Calculated properties

According to r²SCAN on HSE06 geometries, Be on Si's site next to P on Si's site in 4H-SiC (P63mc) (4H polytype, charge 0, spin 1/2, on the hexagonal site of Si and the quasi-cubic site of Si, about C1 symmetry, nucleus: Si with 4 C at 1.86 to 1.90 Å, 1.86 Å from the atom with the most spin, the highest in isotropic coupling's size of 3 such) has a net spin on the atom (in its Voronoi cell) of 0.004 electrons.
At the PBEsol on HSE06 geometries level, the S–W complex ($\mathrm{S_{O}}$–$\mathrm{W_{Hf}}$) in monoclinic hafnium(IV) oxide (P2$_{1}$/c) (charge -1, spin 3/2, on the O site with 3 Hf at a mean 2.08 Å, about C1 symmetry, nucleus: W with 5 O at 2.02 to 2.20 Å and 1 S at 2.29 Å, part of the defect and with the most spin) shows a net spin on the atom (in its Voronoi cell) of 1.988 electrons.